Computed values

[PBEsol] LiLaBi2 (space group P4/nmm): V/N = 27.2 Å^3/atom
[PBEsol] HfZrTiNi3Sn3 (space group Cm) (remark: doubtful): effective mass of electrons = 0.61 m_0